DFT results

Calculations on Na2ZnSnS4 [I-42m] with MACE-MPA-0+D3(BJ) (machine-learned potential) yield a heat of formation of -0.87 eV per atom.

With HSE06 hybrid DFT, we obtain for an Y atom occupying a Sc lattice site (site 1 of 2) in Sc2S3 (discandium trisulfide) [Fddd, no. 70] (on 1 of 16 sublattice sites) a calculated largest gap near EF of 2.008 eV and a calculated ε(lowest unoccupied) − ε(highest occupied) of 2.008 eV. Experiment gives undoped Sc2S3 (Fddd) a band gap of 2.8 eV.

Calculations on Nb substituting for V in FrVN2 [Fd-3m] (1 in 8) with HSE06 hybrid DFT yield a substitutional energy of -0.27 eV.

Calculations on a nanosheet of U2O4BrCl with HSE06 hybrid DFT yield a highest spin magnetic moment among all atomic sites of 1.055 Bohr magnetons.

With DFT (PBEsol), we obtain for the (100) surface of stannite Cu2HgSiTe4 [I-42m, no. 121] (9.1 Å thick film) an EA of 4.78 eV.

Calculations on an In atom occupying a Pd lattice site (site 1 of 4) in NbPd9Ag2 [P4/mmm, no. 123] (on 1 of 18 sublattice sites) with HSE03 yield a DOS within ~0.4 eV of EF of 0.604 states/eV per atom.

With DFT (PBEsol), we obtain for H substituting for O (site 3 of 3) in Sc3NO3 [P21/m] (1 in 12) a calculated largest gap near EF of 1.305 eV and a calculated ε(lowest unoccupied) − ε(highest occupied) of 0.000 eV.

With DFT (PBEsol), we obtain for Sr4Zn2N2AsP [Pm] an average nearest-neighbor distance around As (CN = 2) of 2.429 Å and an average nearest-neighbor distance around P (CN = 2) of 2.376 Å.

Calculations on the (010) surface of Li2TaO3 [C2/m] (8.8 Å film) with DFT-LDA yield an ionisation energy of 3.97 eV.

With HISS+SOC, we obtain for Cs2PbF6 [P-3m1, no. 164] a calculated band-gap energy of 6.83 eV.

Calculations on a neutral Zr monovacancy in ZrPt2Se4Te2 [P3m1, no. 156] (pure-element reservoirs, 36-atom supercell) with PET-OMat-S (machine-learned potential) (remark: doubtful: it includes the strain energy of another functional's geometry) yield a formation enthalpy of 4.32 eV.

With DFT-LDA, we obtain for Sr4STe3 [Cmmm] a calculated band-gap energy of 1.84 eV.

Calculations on the (010) surface of Cs2NaVO4 [P2_1/m, no. 11] (12.3 Å thick film) with HSE06 hybrid DFT yield a surface energy of 0.28 J/m2.

Calculations on AlPSiS [P3m1] with HSE06+D3 yield a V/N of 21.5 Å^3/atom.

Calculations on the (100) surface of orthorhombic lanthanum vanadium trioxide (11.0 Å thick film) with EV93 (remark: not the ground state) yield a magnetization M of 0.40 μ_B/atom.

Calculations on the (100) surface of Ca4GeS5 [I4, no. 79] (17.7 Å thick film) with r2SCAN meta-GGA yield a surface energy of 0.57 J/m2.

With r2SCAN meta-GGA, we obtain for Ag12InSn2 [I4/m, no. 87] a DOS within ~0.4 eV of EF of 0.258 states/eV per atom and a formation energy referenced to the I4/m phases of Ag4In and Ag4Sn of -1.603 meV per atom.

With HSE12s, we obtain for SbAlTe3 [P2_1/m, no. 11] (remark: doubtful: the gap is so narrow that the bands may be inverted) a hole eff. mass (directional harmonic avg.) of 0.558 mₑ.

Calculations on ZrTa5Mo6 [Immm, no. 71] with PET-OMat-S (machine-learned potential) yield a Hill shear modulus of 50.42 GPa, a modulus of elasticity (Hill average) of 139.9 GPa, a Poisson's ratio νH in the Hill approximation of 0.387, a longitudinal sound speed in the polycrystalline material of 4.643 km s⁻¹, a shear sound speed (polycrystalline) of 1.991 km s⁻¹ and a Debye characteristic temperature from elastic data of 260.0 K.

With optB88-vdW, we obtain for a film, in (001) orientation, of Ag4Cu5 (~12 Å thick ({531} of the parent cubic lattice)) an E_vac − EF of 4.38 eV.

Calculations on a neutral Sc monovacancy (site 2 of 2) in Sc4SnC2Se [P-6m2, no. 187] (pure-element reservoirs, 32-atom supercell) with TM (remark: doubtful: it includes the strain energy of another functional's geometry) yield a formation enthalpy of 5.88 eV.

With HSE06 hybrid DFT, we obtain for a N atom occupying an O lattice site (5-fold site) in Ba3NiGe2O8 [P-3m1, no. 164] (on 1 of 16 sublattice sites) a calculated ε(lowest unoccupied) − ε(highest occupied) of 1.657 eV, a net magnetic moment of the simulation cell (spin only) of 5 Bohr magnetons and a highest spin magnetic moment among all atomic sites of 1.787 Bohr magnetons.

Calculations on Pt3SeTe5 [P31m, no. 157] with r2SCAN meta-GGA yield a DOS within ~0.4 eV of EF of 0.338 states/eV per atom.

Calculations on the neutral Pd self-interstitial in K2PdF6 (potassium hexafluoropalladate(IV)) [P-3m1, no. 164] (27 atoms per supercell) with GW (G0W0 from r²SCAN) yield a calculated ε(lowest unoccupied) − ε(highest occupied) of 2.781 eV.